First-principles data

With r2SCAN+rVV10, we obtain for perovskite CaTiO₃ with 4 K on the Ca site and 4 Nb on the Ti site in 8 formula units (single stress-free SQS cell, P1) (remark: not checked against measurements) a mean bond length of Nb of 1.970 Å, a shortest bond of Nb of 1.878 Å, an effective coordination number of Nb of 5.7, a largest displacement of Nb from its ideal site of 0.15 Å and a largest displacement of O from its ideal site of 0.45 Å.